Simulation summary

When interfacial Sb in the Cu(111)/Al₂O₃(0001) coincidence interface (alpha polymorph of Al₂O₃, Al-terminated) (most stable site, solute coverage 1 atom per 0.72 nm², 13:4 coincidence cell, 13.9° rotation, Al₂O₃ strained -4.2% and -4.2%) is calculated with r²SCAN (remark: an idealized interface, with no sites tried inside the Al2O3), the nearest Cu neighbour distance from the Sb solute is 2.63 Å, the nearest O neighbour distance from the Sb solute is 3.46 Å, the nearest Al neighbour distance from the Sb solute is 3.58 Å, the Q_Bader(Sb solute) is 0.13 e and the Voronoi volume of the Sb solute is 16.0 Å^3.